DFT results

When Al2Au2Ru in No. 139 is calculated with r2SCAN meta-GGA, the bulk modulus is 175 GPa.
When the (10-10) surface of Zr3CN2 in P63/mmc is calculated with r2SCAN meta-GGA, the surface energy is 2.04 J/m^2.